Calculated properties

Q: What does LAK ΔSCF on r2SCAN geometries give for the nearest metal to an H on metal at an O vacancy holding one H (charge -1; with two electrons trapped on metals) in amorphous In-Zn oxide (In:Zn = 1:3) (remark: not checked against measurements; a learned potential made the glass; most sites may ionize in a larger cell; some sites include a lasting rearrangement of the glass; most sites are probably less stable than at charge +1)?
A: The Zn 2p ΔBE spread (1σ over the 8 selected sites that are Zn) is 0.29 eV.

Q: What does r2SCAN ΔSCF give for the nearest metal to an H on metal at interstitial H (charge -1) in reduced-density amorphous InGaZnO$_{4}$ (ρ = 4.75 g cm⁻³) (remark: not checked against measurements; a learned potential made the glass; most sites include a lasting rearrangement of the glass; most sites probably have a lower form)?
A: The Zn 2p ΔBE spread (1σ over the 7 selected sites that are Zn) is 0.44 eV.